Computed values

amorphous InGaZnO₄, O atom (bonded to 1 In, 2 Ga and 1 Zn at 1.89 to 2.18 Å), undefected host, quenched structure no. 6 by DFT (r2SCAN) (remark: such values missed their lab check; a learned potential made the glass) -> quadrupole coupling C_Q of ¹⁷O 2.21 MHz, field-gradient asymmetry η 0.58